Computed values

When RuY2F2 (I4/mmm) is calculated with PET-MAD-S 1.6 (machine-learned potential), the atomic volume is 16.2 Å³/atom. We ran PBEsol on Au4BaAs2 (C2/m) and found that its atomic volume is 23.2 Å³/atom. We ran r2SCAN on RhRu4Ti5 (P4/mmm) and found that its atomic volume is 14.5 Å³/atom. When NbMo2Pt2Si6 (Cm) is calculated with HSE06, the atomic volume is 14.3 Å³/atom. When Al5Co2Ti4 (P2/m) is calculated with MACE-MPA-0 (machine-learned potential), the atomic volume is 15.1 Å³/atom. We ran r²SCAN+D3(BJ) on WMoS2Te2 (Pm) and found that its atomic volume is 21.3 Å³/atom. We ran MACE-MPA-0 (machine-learned potential) on In2AlGaMg2O8 (Cm) and found that its atomic volume is 11.6 Å³/atom. When Ba3In4Ge2 (C2/m) is calculated with PBEsol, the atomic volume is 30.4 Å³/atom.